crystal  symmetry  case  experiment  functional  remark  result
Mo3 Ta1  Immm, No. 71  uniaxial strain ∥ [001]: +2%, transverse dimensions constant  -  r2SCAN meta-GGA  -  density of states within about 0.2 eV of the Fermi level 0.451 states/eV per atom; mean Fermi velocity 7.518 10⁵ m/s; energy relative to the unstrained cell 7.632 meV/atom; uniaxial stress, positive in tension 7.566 GPa
Ni1 Ta3 W2  Cmmm, No. 65  -  -  r2SCAN meta-GGA  -  computed band gap 0.0 eV
Br4 Mn1 Rb2  Fmmm, No. 69  uniaxial strain ∥ [001]: +2%, transverse dimensions constant  -  optPBE-vdW  -  magnetic moment 0.0 μB/atom
Te3 Ti1  P4/mmm, No. 123  fixed SnTe3 cell  -  DFT-LDA  doubtful  magnetic moment 0.5 μB/atom
Co1 In2 Ni1 Sn2  R3m, No. 160  under biaxial strain of -0.8% in the (11-20) plane  -  r2SCAN meta-GGA  -  volume 19 Å³/atom
Cr1 Rh6 Ru2  C2/m, No. 12  under biaxial strain of +1.2% in the (001) plane  -  HSE06 hybrid DFT  -  density of states within about 0.2 eV of the Fermi level 0.766 states/eV per atom; energy relative to the unstrained cell 7.031 meV/atom; mean in-plane stress, positive in tension 6.841 GPa
Cr2 Os1  Fd-3m, No. 227  -  -  LAK  doubtful: it includes the strain energy of another functional's geometry  formation energy 0.4 eV/atom
MgSc2CSn  P4/mmm  -  -  DFT (PBEsol)  -  lattice constant a 4.511 Å; lattice constant c 4.350 Å; density 4.595 g/cm³; mean distance to the nearest neighbour 2.399 Å
Ag2 Hg1 S1 Sn1 Te3  Cm, No. 8  under biaxial strain of -0.8% in the (010) plane  -  OFR2  -  energy relative to the unstrained cell 0.878 meV/atom; mean in-plane stress, positive in tension -0.502 GPa
Ta6CN5  Amm2  -  -  HSE06 hybrid DFT  -  density of states within about 0.4 eV of the Fermi level 0.109 states/eV per atom
C4H12Br6O4Ta2  P-1, No. 2  pressure: 1.5 GPa  -  HSE12+SOC  -  computed band gap 3.8 eV
Al1 Ni2 Ti1  Fm-3m, No. 225  under biaxial strain of -1.6% in the (001) plane  -  LAK  -  volume 13 Å³/atom
C2 Hg1 N2 S2  C2/m, No. 12  -  formation enthalpy = 48 kcal/mol (thiocyanate, single crystal)  SevenNet-l3i5+D3(BJ) (machine-learned potential)  -  formation energy 0.2 eV/atom
Sr3NiSb2O9  P-3m1  -  -  HSE03  -  computed band gap 2.0 eV
BeMnTe2  I-42d  -  -  DFT (PBEsol)  -  onset of strong absorption (10 per μm) 1.743 eV; reflectance at 589 nm 39.61 %; refractive index at 589 nm 3.938; extinction coefficient at 589 nm 1.304; refractive index at 193 nm 1.833; extinction coefficient at 193 nm 2.457
C7F9N  Fdd2  -  -  rVV10  -  formation energy -1.1 eV/atom
C3 Pb1 Ti4  P63/mmc, No. 194  -  -  GFN1-xTB (tight binding)  -  volume 12 Å³/atom
ordered In0.6Al0.4P0.6Sb0.4  Imm2, No. 44  uniaxial strain ∥ [100]: +1%, transverse dimensions constant  -  GW (G0W0@HSE06)  -  computed smallest direct gap 1.249 eV
Au2 Ga1 Mn1  Pmmm, No. 47  -  -  TM  -  density of states within about 0.4 eV of the Fermi level 0.460 states/eV per atom; largest spin moment on one atom 3.772 μB
ordered Rb3OCl0.5Br0.5  Cmmm, No. 65  fixed K6O2ClBr cell  -  DD-PBE0  -  computed smallest direct gap 3.220 eV
Cr3 Ge2 W3  R32, No. 155  -  -  HSE06 hybrid DFT  -  density of states within about 0.2 eV of the Fermi level 0.461 states/eV per atom
Nb1 Pt2 Se4 Te2  Cm, No. 8  -  -  rev-vdW-DF2  -  mean distance from the Nb site to its 8 nearest neighbours 2.774 Å
Hg1 Li8  I4/mmm, No. 139  -  -  r2SCAN meta-GGA  -  density 2.551 g/cm³; lattice constant a 8.784 Å; lattice constant c 4.321 Å; mean distance from the Hg site to its 12 nearest neighbours 2.900 Å
Ba2 Mn1 Se4  Fmmm, No. 69  [100] axis strained uniaxially by -2%  -  r2SCAN meta-GGA  not the ground state  computed band gap 0.0 eV